Computed values

Crystal, Symmetry, System, Theory, Remark, Result
scandium, P63/mmc, (0001) ESF, LDA on r2SCAN geometries, not checked against measurements, planar fault energy 235 mJ/m²
silicon, P63/mmc, (0001) ESF, HSE06 on r2SCAN geometries, not checked against measurements, planar fault energy -101 mJ/m²
silicon carbide, F-43m, "(111) coherent twin boundary, rotation-type twin, free-carrier density 2×10²⁰ h⁺/cm³", HSE06 on r2SCAN geometries, not checked against measurements; the cell has little or no gap, planar fault energy -7.3 mJ/m²
germanium, Fd-3m, "twin lamella with a thickness of 3d (d = interplanar spacing) on (111), upper and lower faces combined", HSE06 on r2SCAN geometries, not checked against measurements, planar fault energy 63.5 mJ/m²
AlN, F-43m, intrinsic stacking fault on (111), r2SCAN, -, planar fault energy -165 mJ/m²; unrelaxed fault energy -158 mJ/m²
CuAu, P4/mmm, "(111) antiphase boundary, one half-crystal displaced by 1/2[10-1] relative to the other", r2SCAN, this method missed its lab check, planar fault energy 70.5 mJ/m²
titanium aluminide, P4/mmm, "(111) coherent twin boundary, stretched by 3% perpendicular to the plane, with the work term for that constant stress included", r2SCAN, "not checked against measurements; a lower, probably false magnetic state was set aside", planar fault energy 95.7 mJ/m²
indium phosphide, F-43m, "(111) coherent twin boundary, rotational twin, ε_xx = ε_yy = +2% (x, y in the twin plane)", HSE06 on r2SCAN geometries, not checked against measurements, planar fault energy 11.0 mJ/m²
iridium, Fm-3m, "intrinsic-type stacking fault on the (111) plane, stretched by 3% perpendicular to the plane, with the work term for that constant stress included", r2SCAN, not checked against measurements, planar fault energy 396 mJ/m²
hafnium, P63/mmc, "intrinsic I_1 fault on the (0001) plane, stretched by 3% perpendicular to the plane, with the work term for that constant stress included", LDA on r2SCAN geometries, not checked against measurements, planar fault energy 179 mJ/m²
cadmium selenide, P63mc, "IDB* inversion domain boundary on (10-10), laterally displaced from the ideal structure", HSE06 on r2SCAN geometries, not checked against measurements, planar fault energy 86.5 mJ/m²
indium nitride, P63mc, "intrinsic I_1 fault on the (0001) plane, stretched by 3% perpendicular to the plane, with the work term for that constant stress included", PBEsol on r2SCAN geometries, not checked against measurements, planar fault energy 24.1 mJ/m²